Calculated properties

HSE06 hybrid DFT run on N_O point defect close to the interface of amorphous Al₂O₃ on amorphous InGaZnO₄, at a depth of 6.5 Å in amorphous InGaZnO₄ from interface 1 (remark: one site in one model; the glass itself may hold the carrier; includes a wider rearrangement of the stack; a lower state of another sort isn't counted; an unsure charge correction; its depth differs with its charge; this method missed its lab check) finished: transition level above valence band of amorphous InGaZnO4 (+5/+3) = 1.80 eV
TASK run on an O vacancy with 2 N in place of 2 O beside it near the interface of amorphous SiO2 on amorphous InGaZnO4 (model 2), 3.2 Å into the amorphous InGaZnO4 from interface 1 (remark: one site in one model; one charge is only metastable; the glass itself may hold the carrier; involves a charge at which two N have bonded as N2 or its anion; the defect moves or rebonds away from this site; a nearby site is lower; a lower state of another sort isn't counted; includes a wider rearrangement of the stack; an unsure charge correction; the same calculation in HSE06 missed its lab check) finished: transition level above valence band of amorphous InGaZnO4 (+6/+5) = 3.34 eV
TASK run on carbon substituting for oxygen together with added hydrogen near the amorphous HfO₂/amorphous InGaZnO₄ interface, at a depth of 0.9 Å in amorphous InGaZnO₄ from interface 1 (remark: one site in one model; the glass itself may hold the carrier; the passivant doesn't stay bonded at the defect; includes a wider rearrangement of the stack; an unsure charge correction; its depth differs with its charge; the same calculation in HSE06 missed its lab check) finished: transition level above valence band of amorphous InGaZnO4 (+7/+5) = 0.63 eV